At the GGA-PBEsol level, Co [P63/mmc] (in shear on (0001) along [1-100], other stresses relaxed) shows an interatomic distance of the Co-Co neighbours stretched most by the load at 0% strain in shear of 2.439 angstrom, an interatomic distance of the Co-Co neighbours stretched most by the load at 1.4% strain in shear of 2.457 angstrom, an interatomic distance of the Co-Co neighbours stretched most by the load at 3.5% strain in shear of 2.486 angstrom, an interatomic distance of the Co-Co neighbours stretched most by the load at 7% strain in shear of 2.552 angstrom, an interatomic distance of the Co-Co neighbours stretched most by the load at 8.8% strain in shear of 2.600 angstrom and an interatomic distance of the Co-Co neighbours stretched most by the load at 9.4% strain in shear of 2.620 angstrom.